Q: What does DFT (PBEsol) give for Be2ZnCdTe4 (Pc, No. 7) (remark: doubtful)?
A: The mean electron mass is 0.31 electron masses.

Q: What does r2SCAN meta-GGA give for LaCuSnS3 (P21/m) (remark: doubtful: it relaxed to a cell whose proportions differ from the given one's by over 8%)?
A: The hole mass (harmonic mean over directions) is 0.785 m_e.

Q: What does optB88-vdW+U give for Co2Ir2Sb4TeSe3 (P1, No. 1)?
A: The computed band gap is 0.6 eV.

Q: What does PET-OMat-S (machine-learned potential) give for In2AsN (P4/mmm) (at 2 GPa)?
A: The volume is 18 Å³ per atom.

Q: What does r2SCAN meta-GGA give for Cu3TaS2Te2 (Cmm2, No. 35) (-1.5% uniaxial deformation along [010])?
A: The static permittivity is 8.

Task: estimate the BEEF-vdW result for CaCu2SiSe4 (I-42m).
Answer: volume 24 Å³ per atom

Q: What does GFN1-xTB (tight binding) give for rhombohedral Bi2Te3 (R-3m) (+3% uniaxial strain along [11-20])?
A: The lowest optical phonon at the zone centre (negative if imaginary) is 37.55 cm⁻¹.

Q: What does HISS give for SnPbGe2 (P3m1, No. 156)?
A: The volume is 29 Å³ per atom.